{"compound": "w-AlN", "system": "Os_Al defect, charge -2, spin 3/2, about C3v symmetry, nucleus: Al with 4 N at 1.83 to 1.91 Å, 3.36 Å from the atom with the most spin, mean of 3 alike", "method": "PBEsol on HSE06 geometries", "remark": "the isotropic part lacks core polarization", "a_iso(²⁷Al) [MHz]": 6.41, "²⁷Al anisotropic hyperfine constant b (A∥ = a + 2b) [MHz]": 0.50}
{"compound": "α-Al2O3", "space_group": "#167", "system": "Rh_Al defect, charge +1, spin 1/2, about C1 symmetry, nucleus: Al with 6 O at 1.83 to 2.01 Å, 2.84 Å from the atom with the most spin", "method": "r2SCAN on HSE06 geometries", "remark": "the isotropic part lacks core polarization", "a_iso(²⁷Al) [MHz]": 5.30, "²⁷Al anisotropic hyperfine constant b (A∥ = a + 2b) [MHz]": 1.04}